bare (100)-oriented germanium surface with asymmetric dimers in a primitive (2×2) pattern, surface Ge atom (bonded to 3 Ge, and to I of the adsorbate; 0.5 Å below the adsorbate-free surface's top heavy atom) beside reacted HI (split into I (on Ge) and H (on Ge)), coverage 0.78 per nm²
functional: r²SCAN ΔSCF on r²SCAN+rVV10 geometries
remark: its lab check passed, but had no case like this; a 3p hole stands in for the 3d one; other products may be lower
BE(Ge 3d5/2) relative to E_vac of the surface prior to adsorption (single-line experimental calibration): 34.10 eV
Ge 3d5/2 chemical shift referenced to the substrate's own Ge 3d5/2 line: 0.30 eV
initial-state Ge 3d5/2 chemical shift referenced to the substrate signal: 0.17 eV
final-state (screening) contribution to the Ge 3d5/2 binding energy shift from the substrate line: 0.13 eV